At the RPBE on rescaled r2SCAN geometries level, a free-standing 4.8 nm thick (110) film of CuAl2 in I4/mcm (45 atomic layers, both faces Al-terminated and cut 1.35 Å above the next Al layer) (remark: this method missed its lab check on elements' work functions) shows a Φ of 4.33 eV.
According to r2SCAN-D4//ωB97X-D3(BJ), the gas-phase dissociative electron attachment e⁻ + Ti(OMe)3(OSiMe3) → Ti(OMe)2(OSiMe3) + OCH3⁻ (remark: not checked against measurements) has a thermodynamic energy threshold E<sub>thr</sub> at 0 K of 2.72 eV.